Computed values

crystal & symmetry & case & functional & remark & result \\
\hline
gas-phase reaction Ge(NMe2)(OiPr)3 → Ge(NMe2)(OiPr)2 + OiPr & - & - & ωB97M-V//PBE0-D3(BJ) & not checked against measurements & reaction enthalpy for bond cleavage at 298 K 382.5 kJ mol⁻¹; ΔG$_{rxn}$ at 298 K and 1 bar 321 kJ mol⁻¹; ΔG$_{rxn}$ at 500 K and 1 bar 277 kJ mol⁻¹; ΔG$_{rxn}$ at 700 K and 1 bar 233 kJ mol⁻¹ \\
amorphous HfO2 with 6.7 OH per nm² & - & reaction [C4H9O3P]H* + MoO2Cl2 → [C4H9O3P]MoOCl2(OH)* at a full inhibitor layer of butylphosphonic acid (bound by BuPO3H2 + OH* → PC4H10O3* + H2O; 3.3 per nm²), less one molecule per cell,, 1.19 nm² cell, gas at 10 Pa & transition-state theory on rev-vdW-DF2//r2SCAN+rVV10 & not checked against measurements; one patch of a glass that a learned potential made; the product can fall back, so it assumes a further step that takes 1 s; with estimated vibrations & lg(r$_{net}$ / s⁻¹) per site, competing pathways excluded, T = 250 °C -7.8; lg(r$_{net}$ / s⁻¹) per site, competing pathways excluded, T = 400 °C -9.1; lg(r$_{net}$ / s⁻¹) per site, competing pathways excluded, T = 550 °C -10.0 \\
4H-silicon carbide & P6$_{3}$mc & $\mathrm{Ni_{C}}$, 4H, C(k) site, neutral charge state, defect concentration 1×10²⁰ cm⁻³, 300 K, RTA & HSE06 (partly with r2SCAN force constants) + T-matrix and Boltzmann transport & the same calculation in r2SCAN missed its lab check; from a small supercell, whose images affect the defect strongly & ν at 50% cumulative κ$_{L}$ 2.4 THz; mean free path below which phonons carry 50% of the heat 910 nm \\
Ti(OiPr)4 adsorbed on bare C54-TiSi2(001) & - & coverage 0.64 per nm², intact & r2SCAN+rVV10 & the thin slab distorts; the surface is metastable, as it has a lower form & largest adsorption-induced change in C-C bond length 0.017 Å \\